DFT results

crystal; symmetry; case; method; remark; result
B6 Ni21 U2; Fm-3m; -; r²SCAN; -; real permittivity ε′ at 633 nm -1.9
Cu1 Ir1 S4 Sn1; Imma; -; r²SCAN; -; "principal EFG component Vzz at the Ir site 7.57 ×10²¹ V/m²; quadrupole asymmetry parameter for iridium 0.67; magnitude of the Ir quadrupole coupling constant 149 MHz; position of the highest-frequency peak in the iridium NQR spectrum 80.1 MHz"
ZnSiAs2(101) on AgGaS2(101); -; -; r2SCAN+rVV10; this method missed its lab check; "VBO (ZnSiAs2 relative to AgGaS2) 0.48 eV; CBO (ZnSiAs2 relative to AgGaS2) 0.23 eV"
a-SrTiO3; -; Al_i center, ⟨…⟩ over sites; r²SCAN; "the same calculation in HSE06 failed its lab check; a learned potential made the glass"; "triple donor level (+3/+2) above Ev 2.84 eV; double donor level (+2/+1) above Ev 3.12 eV; transition level (+3/+1) above Ev 2.98 eV"
Fe5Pd6Au; Immm; -; r2SCAN + SOC; -; "anisotropy constant K 0.038 MJ/m³; MCA energy 0.0080 meV per magnetic atom"
As2 Fe2 Y1; I4/mmm; -; r2SCAN + SOC; -; "orbital magnetic moment of iron with spins along [110] 0.075 μB; orbital magnetic moment of iron with spins along [1 −1 0] 0.071 μB"
Se2 Y1; P4/nmm; -; r²SCAN; -; luminous transmittance T_lum for a 10 nm thin film 69 %
tetragonal YPO4; -; Hf_Y center, in the growth environment that most promotes this defect; r2SCAN with HSE06 band edges; -; defect formation energy at mid-gap 0.44 eV
Au2 La4 N1; I4/mmm; -; r²SCAN; -; "principal EFG component Vzz at the Au site 38.8 ×10²¹ V/m²; quadrupole asymmetry parameter for gold 0.00; magnitude of the Au quadrupole coupling constant 514 MHz; position of the highest-frequency peak in the gold NQR spectrum 257 MHz"
Fe1 Rh2 Sn1; Fm-3m; -; r2SCAN + SOC; -; "anisotropy constant K 2.00 MJ/m³; MCA energy 0.75 meV per magnetic atom"
In3 Pt1; Pnma; -; r²SCAN; -; "principal EFG component Vzz at the Pt site -2.75 ×10²¹ V/m²; quadrupole asymmetry parameter for platinum 0.72"
In1 Ir1 Mg3; P21/m; -; r²SCAN; -; "principal EFG component Vzz at the Ir site -6.80 ×10²¹ V/m²; quadrupole asymmetry parameter for iridium 0.03; magnitude of the Ir quadrupole coupling constant 134 MHz; position of the highest-frequency peak in the iridium NQR spectrum 67.1 MHz"